First-principles data

MACE-MPA-0 (machine-learned potential) predicts that Au2Ag3 in No. 71 has a formation enthalpy of -0.05 eV per atom.

r2SCAN predicts that HfPt3Se8 in No. 12 (remark: doubtful: it includes the strain energy of another functional's geometry) has a formation enthalpy of -0.69 eV per atom.

r2SCAN+rVV10 predicts that ZrSnS4 in P21/m (remark: doubtful: it includes the strain energy of another functional's geometry) has a formation enthalpy of -1.20 eV per atom.

r2SCAN gives LuCu2O4 in No. 88 a formation enthalpy of -1.91 eV per atom.

SevenNet-0 (machine-learned potential) predicts that ordered Mg0.5Zn1.5Rh in No. 11 has a formation enthalpy of -0.45 eV per atom.

mBEEF predicts that GaAlNAs in No. 31 (remark: doubtful: it includes the strain energy of another functional's geometry) has a formation enthalpy of -0.63 eV per atom.

LDA predicts that Mn2Fe2Co3Ni9 in No. 25 (remark: doubtful: it includes the strain energy of another functional's geometry) has a formation enthalpy of 0.04 eV per atom.

r2SCAN gives NiIrCu12 in P-1 a formation enthalpy of 0.03 eV per atom.

r2SCAN gives ordered Ti2TaMo0.5W0.5Al8 in No. 6 a formation enthalpy of -0.33 eV per atom.

HSE06 predicts that Ti4AgZn in No. 123 (remark: doubtful: it includes the strain energy of another functional's geometry) has a formation enthalpy of -0.11 eV per atom.

PET-OMat-S (machine-learned potential) gives InGaB4As6 in Cm a formation enthalpy of 0.07 eV per atom.

r2SCAN predicts that TaNb2HfO8 in No. 47 has a formation enthalpy of -3.04 eV per atom.